DFT results

Formula  Symmetry  System  Method  net magnetization [Bohr magnetons per atom]
CaFe2Al3  P4/mmm  on the lattice of CaRu2Al3  DFT-LDA  0.2